## Ba<sub>3</sub>P<sub>2</sub>O<sub>2</sub>Se<sub>6</sub> (P-3m1)
r2SCAN results
formation energy: -1.71 eV/atom

## BaLaCuSe4 (I4mm)
r2SCAN results
remark: without LO-TO splitting
highest zone-center phonon frequency: 198 cm-1